## Fe5Ge3 in P63/mcm, substitutional Al on the Ge site, on 1 of 12 sublattice sites
HSE06 results
remark: doubtful: the cells may be in different spin or electronic states, so their differences needn't come from the stated change
energy of substitution: -2.24 eV

## Nb3In in Pm-3n, Fe substituting for Nb, 1 in 24
MACE-MPA-0 (machine-learned potential) results
energy of substitution: 0.60 eV

## BaIrIn4 in Pmma, Ge substituting for In (next to 2 Ir), 1 in 16
r2SCAN+SOC results
remark: doubtful: it includes the strain energy of another functional's geometry
energy of substitution: 0.07 eV

## HfTiSe2Te2 in P3m1, substitutional Sb on the Te site (site 1 of 4), on 1 of 12 sublattice sites
optB88-vdW results
remark: doubtful: it includes the strain energy of another functional's geometry
energy of substitution: 1.23 eV

## L12 CrPt3, substitutional Nb on the Cr site, on 1 of 8 sublattice sites
PBEsol results
energy of substitution: -1.85 eV

## beta-molybdenum diboride, substitutional Pb on the Mo site, on 1 of 8 sublattice sites
PET-OMat-S (machine-learned potential) results
energy of substitution: 7.52 eV

## RuPdGa2 in Fm-3m, substitutional Co on the Ru site, on 1 of 8 sublattice sites
MACE-MPA-0 (machine-learned potential) results
energy of substitution: 0.47 eV

## ScPd5Te in P4/mmm, substitutional S on the Te site, on 1 of 4 sublattice sites
MS-PBEl results
remark: doubtful: it includes the strain energy of another functional's geometry
energy of substitution: 0.83 eV

## Pd5AuAs in P4/mmm, substitutional Pt on the Pd site (11-fold site), on 1 of 20 sublattice sites
BEEF-vdW results
remark: doubtful: it includes the strain energy of another functional's geometry
energy of substitution: 0.19 eV

## C15 TaV2 in Fd-3m, Li substituting for V, 1 in 16
PBEsol results
energy of substitution: 1.84 eV

## Ti3Zn3N in Fd-3m, substitutional Zr on the Ti site, on 1 of 12 sublattice sites
HSE06 results
energy of substitution: 0.08 eV

## InAlB4N6 in P3m1, substitutional Ga on the Al site, on 1 of 4 sublattice sites
HSE06 results
remark: doubtful: it includes the strain energy of another functional's geometry
energy of substitution: 2.11 eV

## nickel orthosilicate spinel, substitutional Se on the Ni site, on 1 of 8 sublattice sites
PBEsol results
energy of substitution: 3.64 eV

## Sc4GeTe4 in C2/m, substitutional Sb on the Te site (4-fold site), on 1 of 24 sublattice sites
r²SCAN results
energy of substitution: 1.75 eV

## Nb3WMo4 in P4/mmm, V substituting for W, 1 in 4
PET-OMAD-S (machine-learned potential) results
energy of substitution: -0.09 eV

## Ti2CoZn in P4/mmm, substitutional Ni on the Zn site, on 1 of 8 sublattice sites
r²SCAN results
remark: doubtful: the cells may be in different spin or electronic states, so their differences needn't come from the stated change
energy of substitution: -2.50 eV

## Ti3IrCo2 in P4/mmm, substitutional Pd on the Co site, on 1 of 8 sublattice sites
PET-OMat-S (machine-learned potential) results
energy of substitution: 0.13 eV

## aluminum antimonide in F-43m, substitutional Br on the Sb site, on 1 of 16 sublattice sites
PET-OMat-S (machine-learned potential) results
energy of substitution: 0.86 eV

## cadmium indate in I41/amd, substitutional Bi on the Cd site, on 1 of 4 sublattice sites
BLYP results
remark: doubtful: it includes the strain energy of another functional's geometry
energy of substitution: 0.86 eV

## ramsdellite TiO2 in Pnma, Au substituting for Ti, 1 in 8
SevenNet-0 (machine-learned potential) results
energy of substitution: 9.86 eV

## Ti5Rh3 in P4/mmm, substitutional Hf on the Ti site (site 1 of 3), on 1 of 20 sublattice sites
r2SCAN+SOC results
remark: doubtful: it includes the strain energy of another functional's geometry
energy of substitution: 0.04 eV

## Sr6ZnIn in C2/m, substitutional Y on the Sr site (12-fold site), on 1 of 24 sublattice sites
PET-OMAD-S (machine-learned potential) results
energy of substitution: 0.76 eV

## MoPd12Sn3 in P4/mmm, substitutional Sb on the Sn site (site 1 of 2), on 1 of 6 sublattice sites
MS0 results
remark: doubtful: it includes the strain energy of another functional's geometry
energy of substitution: 0.60 eV

## B2 TiRu in Pm-3m, Rh substituting for Ru, 1 in 16
r2SCAN+SOC results
energy of substitution: -0.01 eV